Simulation summary

formula; system; theory; WBI(Ge–O_leaving); intrinsic atomic orbital (IAO) charge on the Ge center [e]; IAO atomic charge on the departing O atom [e]
the third intermediate in the aqueous cleavage of the Ge-O bond of GeF3-OSi(OH)3 (a cluster model of a silicate of Ge) by OH⁻; "3 further explicit waters, etchant at 1 mol/L, associative path; at this point: adduct"; ωB97M-V/SMD//B3LYP-D4; 0.60; 1.80; -1.01
first intermediate in the aqueous cleavage of the Ge-O bond of GeF3-OSiH3 (a cluster model of SiGe's oxide) by acid hydrolysis with H3O⁺; "3 further explicit waters, etchant at 1 mol/L, associative path; at this point: adduct"; ωB97M-V/SMD//B3LYP-D4; 0.70; 1.91; -0.94
third intermediate in the aqueous cleavage of the Ge-O bond of Ge(OH)-OGeOH (a cluster model of GeO) by acid hydrolysis with H3O⁺; "3 further explicit waters, etchant at 1 mol/L, associative path; at this point: adduct"; ωB97M-V/SMD//B3LYP-D4; 0.39; 0.90; -0.76